initially bare Si(100), with buckled dimers (p(2×2)), then modified (added HBr: 6.8 per nm²), recoil ejection of SiHBr2 from the surface, kick along the outward normal to the group SiHBr2 as a whole, which has 1 Si-Si bond to the surface and whose Si lies 1.29 Å below the highest atom, 1.18 nm² cell at 0 K by r²SCAN molecular dynamics (remark: not checked against measurements) => outward kinetic energy left to the SiHBr2 once it has escaped (estimated after a recoil of 3.642 eV) 0.05 eV, outward kinetic energy left to the SiHBr2 once it has escaped (estimated after a recoil of 3.845 eV) 0.14 eV, outward kinetic energy left to the SiHBr2 once it has escaped (estimated after a recoil of 4.056 eV) 0.25 eV